Within r²SCAN with spin–orbit coupling, conduction-band electrons in rhombohedral Ba2Mg(BO3)2 (R-3m) is found to have a Seebeck coefficient at 900 K and a carrier concentration of 1e+18 cm⁻³ of -734 μV/K, a Seebeck coefficient at 900 K and a carrier concentration of 1e+19 cm⁻³ of -536 μV/K, a Seebeck coefficient at 900 K and a carrier concentration of 1e+20 cm⁻³ of -339 μV/K and a Seebeck coefficient at 900 K and a carrier concentration of 1e+21 cm⁻³ of -160 μV/K.
Conduction-band electrons in β-LaSc3(BO3)4 was studied in r²SCAN with spin–orbit coupling (remark: The electrons are so heavy that they may hop rather than move in bands, which the calculation assumes), where its Seebeck coefficient at 900 K and a carrier concentration of 1e+18 cm⁻³ equals -956 μV/K, its Seebeck coefficient at 900 K and a carrier concentration of 1e+19 cm⁻³ equals -758 μV/K, its Seebeck coefficient at 900 K and a carrier concentration of 1e+20 cm⁻³ equals -559 μV/K and its Seebeck coefficient at 900 K and a carrier concentration of 1e+21 cm⁻³ equals -362 μV/K.
Within HSE06 with spin–orbit coupling, conduction-band electrons in tetragonal ordered Hg0.5Zn0.5S (I-42d) is found to have a Seebeck coefficient at 900 K and a carrier concentration of 1e+18 cm⁻³ of -397 μV/K, a Seebeck coefficient at 900 K and a carrier concentration of 1e+19 cm⁻³ of -209 μV/K and a Seebeck coefficient at 900 K and a carrier concentration of 1e+20 cm⁻³ of -75 μV/K.
Conduction-band electrons in monoclinic ordered GeTe0.5S0.5 (P21/m) was studied in HSE06 with spin–orbit coupling, where its Seebeck coefficient at 900 K and a carrier concentration of 1e+18 cm⁻³ equals -356 μV/K, its Seebeck coefficient at 900 K and a carrier concentration of 1e+19 cm⁻³ equals -463 μV/K, its Seebeck coefficient at 900 K and a carrier concentration of 1e+20 cm⁻³ equals -285 μV/K and its Seebeck coefficient at 900 K and a carrier concentration of 1e+21 cm⁻³ equals -146 μV/K.
Within HSE06 with spin–orbit coupling, conduction-band electrons in tetragonal CsAuBr3 perovskite (I4/mmm) is found to have a Seebeck coefficient at 900 K and a carrier concentration of 1e+18 cm⁻³ of -172 μV/K, a Seebeck coefficient at 900 K and a carrier concentration of 1e+19 cm⁻³ of -388 μV/K, a Seebeck coefficient at 900 K and a carrier concentration of 1e+20 cm⁻³ of -213 μV/K and a Seebeck coefficient at 900 K and a carrier concentration of 1e+21 cm⁻³ of -54 μV/K.
Conduction-band electrons in trigonal K2Pb2Ge2O7 (P-3) was studied in r²SCAN with spin–orbit coupling, where its Seebeck coefficient at 900 K and a carrier concentration of 1e+18 cm⁻³ equals -657 μV/K, its Seebeck coefficient at 900 K and a carrier concentration of 1e+19 cm⁻³ equals -459 μV/K, its Seebeck coefficient at 900 K and a carrier concentration of 1e+20 cm⁻³ equals -267 μV/K and its Seebeck coefficient at 900 K and a carrier concentration of 1e+21 cm⁻³ equals -113 μV/K.
Conduction-band electrons in monoclinic Ta2NiSe7 (C2/m) was studied in r²SCAN with spin–orbit coupling (remark: The undoped crystal's own electrons and holes change the coefficient by 10 μV/K or more up to 10²⁰ per cm³ at 300 K, up to 10²⁰ at 600 K and up to 10²¹ at 900 K, and the second set's often at heavier doping and lower temperature too. Those values, of which some even have their sign reversed, hang on the overlap, and on giving electrons and holes the same relaxation time. r2SCAN can close a real gap. HSE06 gives these bands no gap), where its Seebeck coefficient at 900 K and a carrier concentration of 1e+18 cm⁻³ equals 5 μV/K, its Seebeck coefficient at 900 K and a carrier concentration of 1e+19 cm⁻³ equals 4 μV/K, its Seebeck coefficient at 900 K and a carrier concentration of 1e+20 cm⁻³ equals -1 μV/K and its Seebeck coefficient at 900 K and a carrier concentration of 1e+21 cm⁻³ equals -32 μV/K.
Hole-type charge carriers in tetragonal LaScO2S (P4mm) was studied in HSE06 with spin–orbit coupling, where its Seebeck coefficient at 900 K and a carrier concentration of 1e+18 cm⁻³ equals 722 μV/K, its Seebeck coefficient at 900 K and a carrier concentration of 1e+19 cm⁻³ equals 525 μV/K, its Seebeck coefficient at 900 K and a carrier concentration of 1e+20 cm⁻³ equals 331 μV/K and its Seebeck coefficient at 900 K and a carrier concentration of 1e+21 cm⁻³ equals 160 μV/K.